We ran DFT-PBEsol on trigonal WTiN in P3m1 and found that its formation energy is -0.92 eV atom⁻¹.
We ran DFT-PBEsol on rhombohedral Cu2Ag2Co in R3m and found that its formation energy is 0.23 eV atom⁻¹.
When orthorhombic Hg6SeSTe4 in C222 is calculated with DFT-r2SCAN (remark: doubtful), the formation energy is -0.19 eV atom⁻¹.
We ran DFT-PBEsol on orthorhombic CsPbBr3 in Pnma and found that its formation energy is -1.43 eV atom⁻¹.